Within PBE, the (10-10) surface of LiTlGe (No. 186) (11.7 Å film) is found to have a work function φ of 3.88 eV.
The (110) surface of KNaLi2Te2 (Pmma) (9.3 Å film) was studied in revPBE, where its computed band gap equals 2.18 eV.